Computed values

compound; symmetry; functional; modulus of rigidity [GPa]; tensile modulus [GPa]
ZrPdF₆; R-3, #148; DFT-r2SCAN; 16; 33
MoNa₃O₄; Pmn2₁, #31; r2SCAN+U; 14; 37